When a (100)-oriented surface of CaBe2Ge2-type CeNi2As2 (8.3 Å thick film) is calculated with r2SCAN, the electronic density of states near the Fermi level (within about 0.2 eV) is 1.399 states/eV per atom. We ran LDA on a neutral S vacancy (site 2 of 4) in LiMoS2 [P-1] (32-atom cell) and found that its calculated widest DOS gap near the Fermi level EF is 0.465 eV and its calculated energy separation between the highest filled and lowest empty states is 0.465 eV.